Simulation summary

1. Ga2Al4N3As3 (space group Cm), +2% uniaxial strain along [010]: DFT-r2SCAN density of states within about 0.4 eV of the Fermi level 0.065 states/eV per atom, energy relative to the unstrained cell 2.457 meV/atom, uniaxial stress, positive in tension 2.553 GPa
2. AlIn5B2N8 (space group P3m1, trigonal), at p = 3 GPa: DFT-r2SCAN lattice constant a 3.270 Å, lattice constant c 21.37 Å, density 6.164 g/cm³, mean distance to the nearest neighbour 1.883 Å, mean distance from the In site to its 4 nearest neighbours 2.098 Å
3. HfSi3O8 (space group C2/m, monoclinic): AM05 hole mass (harmonic mean over directions) 1.540 m_e
4. YBiTe (space group P4/nmm): PET-OMat-S (machine-learned potential) formation energy -1.00 eV per atom